| Compound | Space group | Theory | Hyperbolic bandwidth [eV] | ⟨ε_2^inter⟩ (800–2500 nm) |
|---|---|---|---|---|
| triclinic AuNi2Se4 | P-1, #2 | r2SCAN | 0.00 | 22 |
| orthorhombic Al2AuMg8 | Immm, #71 | r2SCAN | 0.00 | 47 |
| monoclinic Ag3BrCl3 | P21/m, #11 | r2SCAN+rVV10 | 1.19 | 9.9 |
| monoclinic ZnNi4Sb | C2/m, #12 | r2SCAN | 0.00 | 31 |